First-principles data

## PbCd₇S₈ (Amm2, #38), arsenic-on-sulfur substitution (AsS) (site 3 of 4), x_As = 3.12%
r2SCAN results
net spin magnetization integrated over the cell: 1 μ_B
maximum site-projected spin moment: 0.226 μ_B

## Nb₂AsP (Pc, #7), neutral niobium vacancy (VNb) (next to 4 As and 2 P), 32-atom supercell, elemental reference states
PET-MAD-S 1.6 (machine-learned potential) results
defect formation enthalpy ΔH_f: 2.7 eV

## CaH4SeO6 (C2/c), neutral O vacancy (next to 2 H), 24-atom cell, from the pure elements
LAK results
remark: doubtful: it includes the strain energy of another functional's geometry
defect formation enthalpy ΔH_f: 3.7 eV

## FeCr₂Se₄ (C2/m, #12)
PBEsol results
net magnetization: 0.8 μ_B/atom

## C15 NbCo2 (Fd-3m), Sb substituting for Nb, 1 in 8
AM05 results
remark: doubtful: it includes the strain energy of another functional's geometry
energy of substitution: 0.4 eV

## Ag₉Al₂Sn (P4/mmm, #123), gallium-on-aluminum substitution (GaAl), site fraction 1/4
MACE-MPA-0 (machine-learned potential) results
energy of substitution: 0.1 eV

## CdHg₃Zn₃Te₇ (R3m, #160), neutral mercury vacancy (VHg) (site 3 of 3), 42-atom supercell
r2SCAN results
mean radial shift ⟨Δr⟩ of the defect's first neighbours (negative if inward): -0.295 Å
max. displacement of host atoms: 0.332 Å

## VMo (Pm3̄m, #221), (110)-oriented surface, t_film = 6.4 Å
PET-MAD-S 1.6 (machine-learned potential) results
surface formation energy: 2.9 J m⁻²

## AlSnS₂ (R3̄m, #166)
MACE-MPA-0 (machine-learned potential) results
remark: without LO-TO splitting
highest-frequency Γ mode without LO–TO splitting: 391 cm-1

## InSiTe₃ (P3̄1m, #162), isolated sheet, layer number N = 1
vdW-DF2 results
valence band maximum below the vacuum level: 5.6 eV

## LaRh₂B₂N (I4/mmm, #139)
HSE06 results
electronic DOS in a window of about ±0.4 eV centered on the Fermi energy: 0.117 states/eV per atom

## HfGe₂Si₃N₈ (C2/m, #12), tin-on-silicon substitution (SnSi) (6-fold site), site fraction 1/6
mBJ results
calculated largest energy gap near the Fermi level: 2.556 eV
calculated HOMO-LUMO gap: 2.556 eV

## Zn4SSeTe2 (Pmm2)
HSE06 results
a: 4.149 Å
lattice parameter b: 8.305 Å
unit-cell edge length c: 5.832 Å

## LaY₂In₆ (P6/mmm, #191), (101̄0)-oriented surface, t_film = 7.4 Å
PBEsol results
vacuum work function: 4.1 eV

## Ti₂Pt₃S₅Se₅ (P3m1, #156), neutral sulfur on the titanium site (STi) (next to 6 S), 45-atom supercell
HSE06+D3(BJ) results
remark: doubtful: the average over energy may be far from the value at the Fermi level itself, and can even change the other way
electronic DOS in a window of about ±0.4 eV centered on the Fermi energy: 0.100 states/eV per atom

## Mg₂ZrAu₂Ga₂ (C2/m, #12)
PBEsol results
reflectivity R(λ = 589 nm): 48.43 %
refractive index n (λ = 589 nm): 3.256
extinction coefficient at 589 nm: 2.673
extinction coefficient at 193 nm: 2.023

## Y₇Rh₃ (P6₃mc, #186)
r2SCAN results
a: 9.813 Å
unit-cell edge length c: 6.235 Å
experimental value: a = 9.793, c = 6.196 Å (D10/2 (Th7Fe3 type))

## Y2Ni2Te (P-6m2), neutral Ni interstitial, 35-atom cell
GAM results
electronic DOS in a window of about ±0.4 eV centered on the Fermi energy: 0.848 states/eV per atom

## Na₅Co₂S₄Br (Imm2, #44), tellurium-on-sulfur substitution (TeS), site fraction 1/12
r2SCAN results
net spin magnetization integrated over the cell: 0.000 μ_B
maximum site-projected spin moment: 2.317 μ_B

## Mg₃Cu₂Zn₂P₄ (P3̄m1, #164)
PBEsol results
electronic DOS in a window of about ±0.4 eV centered on the Fermi energy: 0.075 states/eV per atom

## HfPd₉Sn₂ (P4/mmm, #123), bismuth-on-tin substitution (BiSn), site fraction 1/4
r2SCAN results
energy of substitution: 1.2 eV

## VNb₂TaO₈ (P2/m, #10)
r2SCAN results
a: 4.766 Å
lattice parameter b: 3.052 Å
unit-cell edge length c: 9.570 Å

## Li₂AuSn₂ (I4₁/amd, #141), (001)-oriented surface, t_film = 4.9 Å
HSE06 results
vacuum work function: 3.4 eV

## SnGeC₅Si (I4̄, #82)
r2SCAN results
calculated energy gap: 1.3 eV

## Hf₅ZrTi₂N₄ (P1, #1), boron-on-nitrogen substitution (BN) (next to 3 Hf, 2 Ti and 1 Zr), site fraction 1/12
r2SCAN results
a: 5.272 Å
lattice parameter b: 6.163 Å
unit-cell edge length c: 6.164 Å
mean dopant–neighbour distance over the 6 closest atoms: 2.283 Å
change in cell volume per atom: 1.195 %

## MgV₄S₈ (F4̄3m, #216), tellurium-on-sulfur substitution (Te_{S}) (4-fold site), site fraction 1/32
optPBE-vdW results
remark: doubtful: it includes the strain energy of another functional's geometry
energy of substitution: 1.6 eV

## Sr2Ag2Ge, (010) film, about 12 Å thick (on the ordered crystal's own axes), with Zn for the outermost Ag
r2SCAN results
vacuum work function: 2.9 eV

## RbLiBr₂ (Immm, #71), (100)-oriented surface, t_film = 10.7 Å
vdW-DF3-opt2 results
calculated E_g (direct): 3.673 eV

## K₂CuCoH₆, film, in (112̄0) orientation,, around 11 Å in thickness, indices relative to the ordered structure's axes, outermost H exchanged for Br
HSE06 results
calculated E_g (direct): 1.801 eV

## RhPdGa (I4mm, #107)
r2SCAN results
electronic DOS in a window of about ±0.4 eV centered on the Fermi energy: 0.608 states/eV per atom

## W₂SeTe₃ (Cm, #8), isolated sheet, 3 ML
r2SCAN+SOC results
remark: doubtful
CBM depth below vacuum: 3.5 eV

## ScIn₄GaN₆ (Cm, #8)
DD-PBE0 results
calculated largest energy gap near the Fermi level: 1.557 eV
calculated HOMO-LUMO gap: 1.557 eV